Task: estimate the harmonic transition-state theory on optB88-vdW//rev-vdW-DF2 result for the surface reaction CH₃CCH₂* → CH₂CCH₂* + H* over η2-CuAl(001) (Al/Cu termination, b < c < a setting) (remark: the same calculation in rev-vdW-DF2 missed its lab check on barriers).
Answer: log10(kf/s⁻¹) at 200 °C 5.9, log10(kf/s⁻¹) at 300 °C 7.0, log10(kf/s⁻¹) at 400 °C 7.8 and log10 of the backward rate constant in site⁻¹ s⁻¹ at 300 °C and unit coverages 2.8

Q: What does harmonic transition-state theory on RPBE//rev-vdW-DF2 give for the reaction Ru(C2H5)Cp(CO)2* → Ru(CH3CH)Cp(CO)2* + H* on Ru(0001) precovered with 10.1 O per nm² (simulation cell of 1.59 nm² in the surface plane) (remark: the barrier may be too high, as the path starts above the reactants' lowest state; may be too fast, as any rise to the separated fragments isn't counted; the reactant is unbound in this method, so this means little)?
A: The log10(kf/s⁻¹) at 200 °C is -1.9, the log10(kf/s⁻¹) at 300 °C is 0.7 and the log10(kf/s⁻¹) at 400 °C is 2.4.

Q: What does harmonic transition-state theory on rev-vdW-DF2 give for AlHI(ads) → AlH(ads) + I(ads) on Al-terminated D023-ZrAl₃(110) (remark: this method missed its lab check on barriers)?
A: The log10(kf/s⁻¹) at 200 °C is 12.4, the log10(kf/s⁻¹) at 300 °C is 12.5, the log10(kf/s⁻¹) at 400 °C is 12.6 and the log10 of the backward rate constant in site⁻¹ s⁻¹ at 300 °C and unit coverages is 10.7.

Q: What does harmonic transition-state theory on RPBE//rev-vdW-DF2 give for Hf(NH₂)Br₂* → Hf(HBr)(NH)Br* on Hf/N-terminated HfN(100) (remark: the path's real top is probably higher; probably too high; only an estimate, as no saddle converged)?
A: The log10(kf/s⁻¹) at 200 °C is -5.6, the log10(kf/s⁻¹) at 300 °C is -2.1, the log10(kf/s⁻¹) at 400 °C is 0.4 and the base-10 logarithm of the reverse reaction rate constant in s⁻¹ at 300 °C is 13.1.

Task: estimate the harmonic transition-state theory on rev-vdW-DF2 result for the reaction CH3OH* → CH3O* + H* on Rh(111) precovered with 1.3 acac per nm² (1.57 nm² cell, acac: acetylacetonate) (remark: this method missed its lab check on clean surfaces' barriers).
Answer: log10(kf/s⁻¹) at 200 °C 5.5, log10(kf/s⁻¹) at 300 °C 6.9, log10(kf/s⁻¹) at 400 °C 7.8 and log10 of the backward rate constant in site⁻¹ s⁻¹ at 300 °C and unit coverages 5.8

Q: What does harmonic transition-state theory on rev-vdW-DF2 give for the reaction RuCp2* → Ru(cyclo[CCHCHCHCH])(Cp)* + H* on Al-terminated RuAl(100) precovered with 2.5 (Cp) per nm² (simulation cell of 1.61 nm² in the surface plane) (remark: this method missed its lab check on clean surfaces' barriers; the saddle has no imaginary mode on a rigid slab; the barrier may be too low, as DFT didn't follow the whole path; DFT didn't follow the whole path; may be too fast, as any rise to the separated fragments isn't counted)?
A: The log10(kf/s⁻¹) at 200 °C is -3.4, the log10(kf/s⁻¹) at 300 °C is -0.9, the log10(kf/s⁻¹) at 400 °C is 0.9 and the log10 of the reactive sticking probability at 300 °C, assuming no blocking by the layer is -11.9.

Task: estimate the harmonic transition-state theory on optB88-vdW//rev-vdW-DF2 result for the reaction Co(EtCp)2* → Co(cyclo[C(CHCH3)CHCHCHCH])(EtCp)* + H* on Si-terminated CoSi2(111) precovered with 4.0 CH3 per nm² (simulation cell of 1.49 nm² in the surface plane) (remark: the same calculation in rev-vdW-DF2 missed its lab check on clean surfaces' barriers; includes a transfer of charge that depends on the cell, and is probably overstated; may be too fast, as any rise to the separated fragments isn't counted).
Answer: log10(kf/s⁻¹) at 200 °C 2.3, log10(kf/s⁻¹) at 300 °C 4.2 and log10(kf/s⁻¹) at 400 °C 5.5

Q: What does harmonic transition-state theory on optB88-vdW//rev-vdW-DF2 give for the reaction Ir(EtCp)(CO)2* + O* → Ir(cyclo[C(CHCH3)CHCHCHCH])(CO)2* + OH* on Ir(111) precovered with 7.4 O per nm² (simulation cell of 1.61 nm² in the surface plane) (remark: the same calculation in rev-vdW-DF2 missed its lab check on clean surfaces' barriers; may be too fast, as any rise to the separated fragments isn't counted)?
A: The log10(kf/s⁻¹) at 200 °C, per site at unit coverages is 2.1, the log10(kf/s⁻¹) at 300 °C, per site at unit coverages is 4.0 and the log10(kf/s⁻¹) at 400 °C, per site at unit coverages is 5.3.

Task: estimate the harmonic transition-state theory on rev-vdW-DF2 result for CH₃CH* dissociating to CH₃* + CH* on Mo/Si-terminated tetragonal MoSi₂ (110) (remark: this method missed its lab check on barriers).
Answer: log10(kf/s⁻¹) at 200 °C 3.7, log10(kf/s⁻¹) at 300 °C 5.3, log10(kf/s⁻¹) at 400 °C 6.5 and log10 of the backward rate constant in site⁻¹ s⁻¹ at 300 °C and unit coverages 1.2

Task: estimate the harmonic transition-state theory on RPBE//rev-vdW-DF2 result for the reaction cod* → cyclo[CH2CH2CHCHCH2CHCHCH]* + H* on Pt(111) (cod: 1,5-cyclooctadiene).
Answer: log10(kf/s⁻¹) at 200 °C 6.9, log10(kf/s⁻¹) at 300 °C 8.0, log10(kf/s⁻¹) at 400 °C 8.8, log10 of the backward rate constant in site⁻¹ s⁻¹ at 300 °C and unit coverages 5.9 and log₁₀ of the surface reaction probability per collision from the gas phase at 300 °C -10.1

Q: What does harmonic transition-state theory on RPBE//rev-vdW-DF2 give for the reaction Al(N(CH3)2)(acac)* → Al(acac)* + N(CH3)2* on Al-terminated NiAl(100) (acac: acetylacetonate)?
A: The log10(kf/s⁻¹) at 200 °C is 0.3, the log10(kf/s⁻¹) at 300 °C is 2.5, the log10(kf/s⁻¹) at 400 °C is 3.9 and the log10 of the backward rate constant in site⁻¹ s⁻¹ at 300 °C and unit coverages is 6.4.

Q: What does harmonic transition-state theory on optB88-vdW//rev-vdW-DF2 give for the reaction AlH3(N(CH3)3)* → AlH2(N(CH3)3)* + H* on Al-terminated Al3Ta(110) precovered with 3.6 N(CH3)2 per nm² (simulation cell of 1.4 nm² in the surface plane) (remark: the same calculation in rev-vdW-DF2 missed its lab check on clean surfaces' barriers; an adsorbed state may be short-lived; the layer rearranges into a higher form than its reference, and a lower one may exist; only an estimate, as no saddle converged; may be too fast, as any rise to the separated fragments isn't counted)?
A: The log10(kf/s⁻¹) at 200 °C is 9.6, the log10(kf/s⁻¹) at 300 °C is 9.6 and the log10(kf/s⁻¹) at 400 °C is 9.6.

Task: estimate the harmonic transition-state theory on r2SCAN+rVV10//rev-vdW-DF2 result for the reaction Ti(CH3)* + H* → Ti* + CH4* on Si/Ti-terminated C54-TiSi2(131) (axes a < b < c) (remark: the same calculation in rev-vdW-DF2 missed its lab check on barriers; the saddle is only one stage's, and another may be higher; DFT didn't follow the whole path).
Answer: log10(kf/s⁻¹) at 200 °C, per site at unit coverages 3.6, log10(kf/s⁻¹) at 300 °C, per site at unit coverages 5.4, log10(kf/s⁻¹) at 400 °C, per site at unit coverages 6.6 and log10 of the backward rate constant in site⁻¹ s⁻¹ at 300 °C and unit coverages 7.0

Q: What does harmonic transition-state theory on RPBE//rev-vdW-DF2 give for RhCl₃* → RhCl₂* + Cl* on Al/Rh-terminated RhAl(110) with 4.9 preadsorbed C₂H₅ per nm² (simulation cell of 1.01 nm² in the surface plane) (remark: the layer rearranges into a higher form than its reference, and a lower one may exist; may be too fast, as any rise to the separated fragments isn't counted; further bonds break past the saddle)?
A: The log10(kf/s⁻¹) at 200 °C is 9.2, the log10(kf/s⁻¹) at 300 °C is 10.0, the log10(kf/s⁻¹) at 400 °C is 10.5 and the log10 of the reactive sticking probability at 300 °C, assuming no blocking by the layer is -1.1.

Task: estimate the harmonic transition-state theory on rev-vdW-DF2 result for the splitting of surface-bound CH₃CH(CH₃)NC(CH₂)NCH(CH₂)CH₂ into surface-bound CH₃C(CH₃)NC(CH₂)NCH(CH₂)CH₂ and one hydrogen adatom on the nickel/silicon-terminated (010) face of NiSi (b the shortest axis, c the longest) (remark: this method missed its lab check on barriers).
Answer: log10(kf/s⁻¹) at 200 °C 4.3, log10(kf/s⁻¹) at 300 °C 6.0, log10(kf/s⁻¹) at 400 °C 7.2 and log10 of the backward rate constant in site⁻¹ s⁻¹ at 300 °C and unit coverages 7.7

Q: What does harmonic transition-state theory on optB88-vdW//rev-vdW-DF2 give for splitting of chemisorbed CH₃C(CH)CH₃ into adsorbed CH₃C(C)CH₃ and a hydrogen adatom on Si-terminated Mo₅Si₃(110) (remark: the same calculation in rev-vdW-DF2 missed its lab check on barriers)?
A: The log10(kf/s⁻¹) at 200 °C is 6.5, the log10(kf/s⁻¹) at 300 °C is 7.8, the log10(kf/s⁻¹) at 400 °C is 8.7 and the log10 of the backward rate constant in site⁻¹ s⁻¹ at 300 °C and unit coverages is 4.2.

Task: estimate the harmonic transition-state theory on optB88-vdW//rev-vdW-DF2 result for the reaction SiHOC(CH3)(CHC(CH3)(O))* → acac* + SiH* on Sc/Si-terminated ScSi(010) (axes c < a < b) (acac: acetylacetonate) (remark: the same calculation in rev-vdW-DF2 missed its lab check on barriers).
Answer: log10(kf/s⁻¹) at 200 °C 9.3, log10(kf/s⁻¹) at 300 °C 10.0, log10(kf/s⁻¹) at 400 °C 10.5 and log10 of the backward rate constant in site⁻¹ s⁻¹ at 300 °C and unit coverages 3.2

Q: What does harmonic transition-state theory on rev-vdW-DF2 give for H₂O* → OH* + H* on Mo(110) precovered with 4.5 N(CH₃)₂/nm² (simulation cell of 1.12 nm² in the surface plane) (remark: this method missed its lab check on clean surfaces' barriers; the layer rearranges into a higher form than its reference, and a lower one may exist)?
A: The log10(kf/s⁻¹) at 200 °C is 9.8, the log10(kf/s⁻¹) at 300 °C is 10.2, the log10(kf/s⁻¹) at 400 °C is 10.5 and the log10 of the backward rate constant in site⁻¹ s⁻¹ at 300 °C and unit coverages is -1.8.

Q: What does harmonic transition-state theory on r2SCAN+rVV10//rev-vdW-DF2 give for the CH₂OH* → HCHO* + H* elementary reaction on Si-terminated ZrSi₂ ((021) facet, axes c < a < b) (remark: the same calculation in rev-vdW-DF2 missed its lab check on barriers)?
A: The log10(kf/s⁻¹) at 200 °C is 5.8, the log10(kf/s⁻¹) at 300 °C is 7.0, the log10(kf/s⁻¹) at 400 °C is 7.9 and the log10 of the backward rate constant in site⁻¹ s⁻¹ at 300 °C and unit coverages is 2.7.

Q: What does harmonic transition-state theory on optB88-vdW//rev-vdW-DF2 give for the reaction IrF6* → IrF5* + F* on Si-terminated IrSi(011) (axes b < a < c) precovered with 7.6 Cl per nm² (1.57 nm² cell) (remark: the same calculation in rev-vdW-DF2 missed its lab check on clean surfaces' barriers; the barrier may be too high, as the path starts above the reactants' lowest state; the layer rearranges into a higher form than its reference, and a lower one may exist; the saddle is mainly another motion than the bond's breaking; may be too fast, as any rise to the separated fragments isn't counted)?
A: The log10(kf/s⁻¹) at 200 °C is 9.5, the log10(kf/s⁻¹) at 300 °C is 10.0 and the log10(kf/s⁻¹) at 400 °C is 10.4.

Q: What does harmonic transition-state theory on rev-vdW-DF2 give for the decomposition of adsorbed HCO to adsorbed CH and adsorbed O on silicon-terminated Mo₃Si(110) with 17.7 preadsorbed silicon atoms per square nanometer (simulation cell of 1.35 nm² in the surface plane) (remark: this method missed its lab check on clean surfaces' barriers; the surface itself rearranges; the search may have missed a lower arrangement of the layer)?
A: The log10(kf/s⁻¹) at 200 °C is 9.5, the log10(kf/s⁻¹) at 300 °C is 10.1 and the log10(kf/s⁻¹) at 400 °C is 10.6.

Q: What does harmonic transition-state theory on RPBE//rev-vdW-DF2 give for the elementary step Ti(CH₃)Cl₃* → TiCl₃* + CH₃* over the Al termination of Al₃Ti(110) in the presence of preadsorbed carbon (10.7 atoms/nm²) (simulation cell of 1.4 nm² in the surface plane) (remark: the surface itself rearranges; the layer rearranges into a lower form than its reference; an adsorbed state may be short-lived; it may split as it lands; the layer has a lower arrangement that the search missed; counts from the reactant's rearranged layer; the top may be too high, as its layer is in a higher form than the reactant's; may include a further rebuilding of the surface)?
A: The log10(kf/s⁻¹) at 200 °C is 6.8, the log10(kf/s⁻¹) at 300 °C is 8.0 and the log10(kf/s⁻¹) at 400 °C is 8.9.

Q: What does harmonic transition-state theory on rev-vdW-DF2 give for Al-terminated Ni₂Al₃(101̄1): AlH₃(N(CH₃)₃)* -> AlH₂(N(CH₃)₃)* + H* (remark: this method missed its lab check on barriers)?
A: The log10(kf/s⁻¹) at 200 °C is 9.1, the log10(kf/s⁻¹) at 300 °C is 9.9, the log10(kf/s⁻¹) at 400 °C is 10.5, the log10 of the backward rate constant in site⁻¹ s⁻¹ at 300 °C and unit coverages is 9.9 and the log₁₀ of the surface reaction probability per collision from the gas phase at 300 °C is 0.0.

Q: What does harmonic transition-state theory on r2SCAN+rVV10//rev-vdW-DF2 give for the reaction CoCp(CO)* → Co(Cp)* + CO* on Co(0001) (remark: the same calculation in rev-vdW-DF2 missed its lab check on barriers)?
A: The log10(kf/s⁻¹) at 200 °C is 8.5, the log10(kf/s⁻¹) at 300 °C is 9.3, the log10(kf/s⁻¹) at 400 °C is 9.9 and the log10 of the backward rate constant in site⁻¹ s⁻¹ at 300 °C and unit coverages is 9.8.